Simulation summary

* wurtzite AlN (P63mc), Bi replacing Al, optimal growth conditions for doping, Bi at 0 eV and Al at -2.23 eV on a chemical-potential scale where the pure elements are 0: r2SCAN with HSE06 band edges (remark: an unsure finite-size correction; not checked against measurements) formation energy in the +2 charge state with the Fermi level at the valence band maximum 1.03 eV, formation energy in the -4 charge state with the Fermi level at the valence band maximum 27.30 eV
* hexagonal La2O3, Si replacing O, 2d site, 4 La + 3 O neighbors, d_avg = 2.60 Å, growth conditions minimizing its formation energy, μ_Si = -0.56 eV and μ_O = -5.42 eV relative to the elemental phases: r2SCAN with HSE06 band edges (remark: not checked against measurements) formation energy in the +4 charge state with the Fermi level at the valence band maximum -10.63 eV, formation energy in the +3 charge state with the Fermi level at the valence band maximum -6.43 eV, formation energy in the +2 charge state with the Fermi level at the valence band maximum -3.05 eV, formation energy in the +1 charge state with the Fermi level at the valence band maximum 1.04 eV, formation energy in the 0 charge state with the Fermi level at the valence band maximum 4.33 eV, formation energy in the -1 charge state with the Fermi level at the valence band maximum 8.65 eV
* periclase (MgO), La replacing Mg, optimal growth conditions for doping, La at -0.37 eV and Mg at -0.07 eV on a chemical-potential scale where the pure elements are 0: r2SCAN with HSE06 band edges (remark: not checked against measurements) formation energy in the +1 charge state with the Fermi level at the valence band maximum -0.78 eV, formation energy (EF = Eg/2) 2.49 eV
* bromellite (BeO), Mo replacing Be, μi = μi(pure element) for every species: HSE06 (remark: not converged with the cell's size; a hybrid suits this metal reservoir poorly; not checked against measurements) formation energy in the -4 charge state with the Fermi level at the valence band maximum 41.56 eV
* tetragonal perovskite BaTiO3, W replacing Ba, optimal growth conditions for doping, W at 0 eV and Ba at -3.43 eV on a chemical-potential scale where the pure elements are 0: r2SCAN with HSE06 band edges (remark: the perfect host is probably unstable at 0 K; not checked against measurements) formation energy in the +4 charge state with the Fermi level at the valence band maximum -7.45 eV, formation energy in the +3 charge state with the Fermi level at the valence band maximum -5.11 eV, formation energy in the +2 charge state with the Fermi level at the valence band maximum -2.60 eV, formation energy (EF = Eg/2) -0.84 eV
* rutile TiO2 (P42/mnm), B replacing O, optimal growth conditions for doping, B at -0.83 eV and O at -3.71 eV on a chemical-potential scale where the pure elements are 0: r2SCAN with HSE06 band edges (remark: an unsure finite-size correction; not checked against measurements) formation energy in the +5 charge state with the Fermi level at the valence band maximum -13.62 eV, formation energy (EF = Eg/2) -5.18 eV
* Si2CN4 (Aea2), Ge on Si's site, with chemical potentials relative to the elements of -0.37 eV for Ge and -2.98 eV for Si: r2SCAN with HSE06 band edges (remark: the host itself is unstable; the chemical potentials are unsure; not checked against measurements) formation energy in the 0 charge state with the Fermi level at the valence band maximum 0.25 eV, formation energy (EF = Eg/2) 0.25 eV
* ordered Ge0.25Si0.75 (P-4m2), Ta replacing Si, ordered alloy, 2g site coordinated by 2 Si and 2 Ge (mean distance 2.38 Å), growth conditions minimizing the formation energy, μ_Ta = -1.38 eV and μ_Si = 0 eV referenced to the elemental phases: r2SCAN with HSE06 band edges (remark: not checked against measurements) formation energy in the +1 charge state with the Fermi level at the valence band maximum 4.35 eV, formation energy in the 0 charge state with the Fermi level at the valence band maximum 4.71 eV, formation energy in the -1 charge state with the Fermi level at the valence band maximum 5.41 eV, formation energy (EF = Eg/2) 4.71 eV